| Crystal | Space group | Method | ε_∞ (HSE06) |
|---|---|---|---|
| CuGd3O6 | P-1 | HSE06, on the structure from r2SCAN | 4.71 |